{"formula": "TlFeO3", "sg": "Pnma", "xc": "HSE06 (on a learned potential's structures, which DFT didn't relax again where its forces were small, with any size correction from that potential's own relaxations, and in HSE06's lattice)", "V_O hopping barrier E_mig for the easiest percolating pathway at the HSE06 level [eV]": 0.44}
{"formula": "cubic perovskite BaSnO3", "xc": "HSE06 (on a learned potential's structures, which DFT didn't relax again where its forces were small, with any size correction from that potential's own relaxations, and in HSE06's lattice)", "V_O hopping barrier E_mig for the easiest percolating pathway at the HSE06 level [eV]": 0.83}
{"formula": "rhombohedral PbNb2O6", "sg": "R3m", "xc": "a search for hops corrected in HSE06 (with a learned potential, which alone relaxed some or all structures)", "remark": "here with no correction for the supercell's size", "V_O hopping barrier E_mig for the easiest percolating pathway at the HSE06 level [eV]": 1.38}
{"formula": "orthorhombic NdCrO3", "xc": "HSE06 (on a learned potential's structures, which DFT didn't relax again where its forces were small, with any size correction from that potential's own relaxations, and in HSE06's lattice)", "remark": "here with no correction for the supercell's size", "V_O hopping barrier E_mig for the easiest percolating pathway at the HSE06 level [eV]": 0.94}
{"formula": "Ca5MnO6", "sg": "C2/m", "xc": "HSE06 (on a learned potential's structures, which DFT didn't relax again where its forces were small, with any size correction from that potential's own relaxations, and in HSE06's lattice)", "remark": "here with no correction for the supercell's size", "V_O hopping barrier E_mig for the easiest percolating pathway at the HSE06 level [eV]": 1.13}
{"formula": "Y2FeCrO6", "sg": "P21/c", "xc": "a search for hops corrected in HSE06 (with a learned potential, which alone relaxed some or all structures)", "remark": "here with no correction for the supercell's size", "V_O hopping barrier E_mig for the easiest percolating pathway at the HSE06 level [eV]": 0.78}
{"formula": "inverse spinel CuGa2O4", "sg": "Imma", "case": "ion: O, by: vacancy, directions: 1", "xc": "a search for hops corrected in HSE06 (with a learned potential, which alone relaxed some or all structures)", "V_O hopping barrier E_mig for the easiest percolating pathway at the HSE06 level [eV]": 0.99}
{"formula": "Ca2NiTeO6", "sg": "P21/c", "xc": "a search for hops corrected in HSE06 (with a learned potential, which alone relaxed some or all structures)", "remark": "here with no correction for the supercell's size", "V_O hopping barrier E_mig for the easiest percolating pathway at the HSE06 level [eV]": 1.77}
{"formula": "TiSnO4", "sg": "Cmmm", "xc": "a search for hops corrected in HSE06 (with a learned potential, which alone relaxed some or all structures)", "remark": "here with no correction for the supercell's size", "V_O hopping barrier E_mig for the easiest percolating pathway at the HSE06 level [eV]": 1.67}
{"formula": "LaMn3Cr4O12", "sg": "Im-3", "case": "ion: O, by: vacancy, directions: 1", "xc": "a search for hops corrected in HSE06 (with a learned potential, which alone relaxed some or all structures)", "V_O hopping barrier E_mig for the easiest percolating pathway at the HSE06 level [eV]": 1.18}
{"formula": "CuAs2O6", "sg": "C2/m", "xc": "HSE06 (on a learned potential's structures, which DFT didn't relax again where its forces were small, with any size correction from that potential's own relaxations, and in HSE06's lattice)", "V_O hopping barrier E_mig for the easiest percolating pathway at the HSE06 level [eV]": 1.67}
{"formula": "FeAlTeO6", "sg": "P-31c", "xc": "HSE06 (on a learned potential's structures, which DFT didn't relax again where its forces were small, with any size correction from that potential's own relaxations, and in HSE06's lattice)", "remark": "here with no correction for the supercell's size", "V_O hopping barrier E_mig for the easiest percolating pathway at the HSE06 level [eV]": 1.96}
{"formula": "V6O13", "sg": "C2/m", "xc": "HSE06 (on a learned potential's structures, which DFT didn't relax again where its forces were small, with any size correction from that potential's own relaxations, and in HSE06's lattice)", "remark": "here with no correction for the supercell's size", "V_O hopping barrier E_mig for the easiest percolating pathway at the HSE06 level [eV]": 0.86}
{"formula": "ordered Ba0.25Sr0.75TiO3", "sg": "P4/mmm", "xc": "HSE06 (on a learned potential's structures, which DFT didn't relax again where its forces were small, with any size correction from that potential's own relaxations, and in HSE06's lattice)", "remark": "here with no correction for the supercell's size", "V_O hopping barrier E_mig for the easiest percolating pathway at the HSE06 level [eV]": 0.67}
{"formula": "Mg3MoO6", "sg": "R3", "xc": "a search for hops corrected in HSE06 (with a learned potential, which alone relaxed some or all structures)", "V_O hopping barrier E_mig for the easiest percolating pathway at the HSE06 level [eV]": 1.51}
{"formula": "BaNb2O6", "sg": "Pbam", "case": "ion: O, by: vacancy, directions: 1", "xc": "a search for hops corrected in HSE06 (with a learned potential, which alone relaxed some or all structures)", "remark": "here with no correction for the supercell's size", "V_O hopping barrier E_mig for the easiest percolating pathway at the HSE06 level [eV]": 0.51}